First-principles data

Calculations on monoclinic Ca₂Rh₃Si₅ (space group C2/c) with DFT-r2SCAN yield a states at the Fermi level of 0.28 per eV per atom.
Calculations on orthorhombic Sr₃Pd₂Zn₃ (space group Cmcm) with DFT-r2SCAN yield a states at the Fermi level of 0.50 per eV per atom.